a shorted capacitor of tetragonal (P42/nmc) Hf0.5Zr0.5O2 (100) between O-ended IrO2(100) electrodes, 8 cation planes thick, ordered alloy, clamped to the polar phase's lattice, pseudocubic indices, fourfold axis in the plane along the polar phase's long axis, rutile IrO2 strained to fit the film, abrupt single-domain model, at the narrower of its two interfaces by r2SCAN+rVV10 (remark: not checked against measurements; an electrode reconstructed; the film reconstructed here) -> areal density of contacts between oxygen in the film and iridium in the electrode 8.8 per nm², d_min(O_film–Ir_electrode) 1.96 angstrom, mean interfacial bond length between film O and electrode Ir 2.01 angstrom, areal density of contacts between hafnium in the film and oxygen in the electrode 3.8 per nm², d_min(Hf_film–O_electrode) 1.99 angstrom, mean interfacial bond length between film Hf and electrode O 2.10 angstrom